DFT results

According to HISS, HgCsBrI2 (001) in P2_1/m, No. 11 (8.2 Å thick) has an IP of 6.9 eV.
At the mBEEF level, NbAlC2 (11-20) in R-3m, No. 166 (6.2 Å thick) shows an IP of 4.4 eV.
At the DFT-PBEsol level, Cd3PbSe2Te2 (010) in Amm2, No. 38 (10.1 Å thick) shows an IP of 5.2 eV.
At the HISS level, the (11-20) facet of Li2ZrF6 (lithium hexafluorozirconate) in P-31m, No. 162 (10.0 Å thick) shows an IP of 10.7 eV.
According to MS1, ordered Mg0.5Zn0.5Se0.75Te0.25 (010) in Cm, No. 8 (10.4 Å thick) has an IP of 5.9 eV.
At the DFT-HSE06 level, ordered Cd0.4Zn0.6S0.2Se0.8 (100) in C2, No. 5 (18.2 Å thick) shows an IP of 6.1 eV.
At the mTASK level, an ultrathin sheet of Mo3S2SeTe3 in Cm, No. 8 (1L) (remark: doubtful) shows an IP of 5.4 eV.
At the DFT-PBEsol level, PtRbCsC2 (11-20) in P3m1, No. 156 (5.5 Å thick) shows an IP of 1.3 eV.
At the DFT-r2SCAN level, the (010) surface of Al2Si2O7 in C2/m (8.1 Å film) shows an IP of 7.8 eV.
At the DFT-PBEsol level, ErH3O3 (0001) in P6_3/m, No. 176 (5.2 Å thick) (remark: not the ground state; doubtful: the run may have ended in a false, metastable or unconverged electronic or spin state) shows an IP of 4.4 eV.
At the HISS level, K3BAs2 (110) in C2/c, No. 15 (6.3 Å thick) shows an IP of 3.4 eV.
According to DFT-HSE06, a neutral vacancy on the Se sublattice (V_Se) (site 2 of 3) in a sheet of ordered W0.5Mo0.5S0.5Se1.5 (simulation box of 36 atoms) (remark: doubtful) has an IP of 5.9 eV.
At the TASK level, Tl2SeI4 (101) in I4/mmm, No. 139 (17.6 Å thick) shows an IP of 5.5 eV.
According to DFT-HSE06, ordered PbSnS1.5Se0.5 (110) in P4mm, No. 99 (5.9 Å thick) has an IP of 4.7 eV.
According to DFT-r2SCAN, the (010) surface of YCuO3 in Pbcm (12.1 Å film) has an IP of 5.6 eV.
According to DFT (LDA), an ultrathin sheet of CdI2 (cadmium(II) iodide) in R-3m, No. 166 (3L) has an IP of 6.3 eV.
According to DFT-HSE06, AlGa2AsSe3 (010) in Cm, No. 8 (7.7 Å thick) (remark: doubtful: the cells may differ in a second way, such as a distortion that only some of them made, so their differences needn't come from the stated change) has an IP of 6.5 eV.
At the MS-B86bl level, an ultrathin sheet of GaSeF in Pnnm, No. 58 (1L) shows an IP of 7.6 eV.
According to HISS, an ultrathin sheet of ordered Hf0.6Ti0.4S2 in C2/m, No. 12 (2L) has an IP of 7.1 eV.
According to DFT-r2SCAN, substitutional N on the O site (N_O) in a sheet of CdPb2O2I2 (1 of 10 replaced) has an IP of 5.8 eV.
At the DFT-r2SCAN level, Zn2HgSSe2 (100) in I-4m2, No. 119 (4.0 Å thick) shows an IP of 5.5 eV.
According to r2SCAN+rVV10, SrPS4 (110) in P-1, No. 2 (10.8 Å thick) has an IP of 6.3 eV.
According to HISS+SOC, PtRb2Te2 (100) in Immm, No. 71 (4.0 Å thick) has an IP of 4.2 eV.
At the r2SCAN+D3(BJ) level, Na2FrAsS4 (100) in I-42m, No. 121 (3.6 Å thick) shows an IP of 5.6 eV.